[HISS] CuTa8N9 (space group R3m, No. 160), middle impurity pair (remark: doubtful: it includes the strain energy of another functional's geometry): binding energy E_b of the defect pair (negative for attraction) = 0.426 eV